Simulation summary

Task: estimate the DFT (LDA) result for orthorhombic ordered AlAs₀.₅P₀.₅ in No. 26 (remark: doubtful: it includes the strain energy of another functional's geometry).
Answer: excess enthalpy over a mechanical mixture of P63mc AlAs and P63mc AlP 3.583 meV per atom